DFT-r2SCAN run on low-density amorphous structure of InGaZnO₄ at 5.24 grams per cubic centimetre, Ga atom (with a share of the trapped electrons; neighbours O at 1.81 and 1.94 Å; H at 1.82 Å; nearest metal In at 2.61 Å; 1.72 Å from the defect) at an O vacancy holding one H (charge -1; as H on metal; the missing O was bonded to 2 Ga and 1 Zn; nearest metals Ga at 1.7 Å, Ga at 1.8 Å, Zn at 3.1 Å, Zn at 3.3 Å and In at 3.4 Å) (remark: a learned potential made the glass; metals trap two of the electrons, and in HSE06 such forms are almost never as stable as charge +1) finished: defect-induced increase in the s-electron population of the atom's sphere = 0.14